Calculated properties

interstitial H atom in the vicinity of the a-Al2O3/a-InGa3Zn2O8 interface, 2.6 Å into the amorphous Al2O3 from interface 1, bonded to 1 O at charge +1, bonded to 1 Al at charge -1
functional: HISS
remark: one site in one model; a metastable level in HSE06; the same calculation in HSE06 missed its lab check
ε(0/-1) − E_VBM, a-InGa3Zn2O8: 2.85 eV

elementary step acac* → CH3C(O)CC(CH3)O* + H* on RhAl(110) terminated by both Al and Rh, acac: acetylacetonate
functional: rev-vdW-DF2
remark: this method missed its lab check
activation barrier relative to the adsorbed reactant: 0.47 eV

Cu2O(100) with 5.6 bridging OH per nm² (a model of copper's native oxide), reaction Ru(tmm)(CO)3 → Ru(tmm)(CO)2* + CO (Ru(tmm)(CO)3 = tricarbonyl(trimethylenemethane)ruthenium) at a full inhibitor layer of acetylacetone (enol) (bound by Hacac + OH* → C5H7O2* + H2O; 2.8 per nm²), 1.43 nm² cell
functional: r2SCAN+rVV10
remark: not checked against measurements
reaction energy to the adsorbed products, relative to the separated reactants: 2.24 eV
reaction energy from the separated reactants to the separated products: 2.25 eV

gas-phase reaction NH3 + cyclo[CH2SiH2CH2SiH2] → CH3SiH2CH2SiH2NH2, second reactant: a molecular model of a carbosilane ring of two Si; surface modeled: a low-k organosilicate
functional: PBE0-D3(BJ)//ωB97X-D3(BJ)
remark: not checked against measurements
molar reaction enthalpy ΔrH at T = 298 K: -125.5 kJ mol⁻¹